Simulation summary

| compound | space group | case | theory | remark | result |
|---|---|---|---|---|---|
| CdHgZn6Te8 | Cm | -3% uniaxial strain along [010] | Stillinger-Weber (force field) | - | strain energy E_s 4.371 meV atom⁻¹; uniaxial stress (+ tensile, − compressive) -1.488 GPa |
| orthorhombic TaLaN2O | Fmmm | under biaxial strain of +1.5% in the (100) plane, other dimensions fixed | r2SCAN meta-GGA | - | strain energy E_s 9.978 meV atom⁻¹; average in-plane stress (σ_xx + σ_yy)/2 (tensile > 0) 8.172 GPa |
| rhombohedral ordered In2.5Al0.5As0.5P3.5 | R3m | biaxially strained by -2% in the (0001) plane | PET-OMat-S (machine-learned potential) | - | strain energy E_s 8.437 meV atom⁻¹; average in-plane stress (σ_xx + σ_yy)/2 (tensile > 0) -2.718 GPa |
| WAu4 | I4/m | -2% uniaxial strain along [100] | r2SCAN meta-GGA | - | strain energy E_s 1.264 meV atom⁻¹; uniaxial stress (+ tensile, − compressive) -1.105 GPa |
| trigonal Pt2SnS3Se3 | P3m1 | biaxially strained by -0.8% in the (0001) plane | rVV10 | - | strain energy E_s 1.391 meV atom⁻¹; average in-plane stress (σ_xx + σ_yy)/2 (tensile > 0) -1.277 GPa |
| tetragonal CdPb6S7 | I4/mmm | biaxially strained by -0.5% in the (001) plane | PET-OMAD-S (machine-learned potential) | - | strain energy E_s 0.544 meV atom⁻¹; average in-plane stress (σ_xx + σ_yy)/2 (tensile > 0) -0.704 GPa |
| tetragonal Ti4N5 | I4/m | [110]–[001] shear strain: +5.4% | PET-OMat-S (machine-learned potential) | - | strain energy E_s 15.63 meV atom⁻¹; shear stress component 8.669 GPa |
| tetragonal ordered InP0.4As0.6 | I-4m2 | under biaxial strain of +1.6% in the (110) plane, other dimensions fixed | GFN1-xTB (tight binding) | - | strain energy E_s 5.209 meV atom⁻¹; average in-plane stress (σ_xx + σ_yy)/2 (tensile > 0) 1.848 GPa |
| orthorhombic Ag5Cu | Cmmm | biaxially strained by -3% in the (001) plane | r2SCAN meta-GGA | - | strain energy E_s 9.969 meV atom⁻¹; average in-plane stress (σ_xx + σ_yy)/2 (tensile > 0) -3.557 GPa |
| RuCo2GeSi2 | Amm2 | +1% uniaxial strain along [001] | SevenNet-0 (machine-learned potential) | - | strain energy E_s 0.408 meV atom⁻¹; uniaxial stress (+ tensile, − compressive) 1.106 GPa |
| Cd3MnS3Se | Amm2 | +1% biaxial strain in the (001) plane | MACE-MPA-0 (machine-learned potential) | - | strain energy E_s 0.609 meV atom⁻¹; average in-plane stress (σ_xx + σ_yy)/2 (tensile > 0) 0.371 GPa |
| alpha-PbO2-type GeO2 | - | under biaxial strain of -3% in the (010) plane, other dimensions fixed | MS-B86bl | - | strain energy E_s 35.51 meV atom⁻¹; average in-plane stress (σ_xx + σ_yy)/2 (tensile > 0) -18.28 GPa |
| Sc4CoCu2Ga | R-3m | +2.4% biaxial strain in the (10-10) plane, other dimensions held | r2SCAN meta-GGA | doubtful | strain energy E_s 13.20 meV atom⁻¹ |
| orthorhombic W3In2O12 | Pbcn | biaxially strained by +1.5% in the (001) plane | r2SCAN+D3(BJ)+SOC | - | strain energy E_s 1.631 meV atom⁻¹; average in-plane stress (σ_xx + σ_yy)/2 (tensile > 0) 0.950 GPa |
| thiourea (CH4N2S) | Pnma | ε = +2.4% along [001], all other strain components zero | PET-MAD-S 1.6+D3(BJ) (machine-learned potential) | - | strain energy E_s 0.350 meV atom⁻¹; uniaxial stress (+ tensile, − compressive) 0.375 GPa |
| tetragonal ordered CsSrP0.5As0.5 | P4mm | biaxially strained by -1.5% in the (001) plane | PET-OMAD-S (machine-learned potential) | - | strain energy E_s 1.843 meV atom⁻¹; average in-plane stress (σ_xx + σ_yy)/2 (tensile > 0) -0.520 GPa |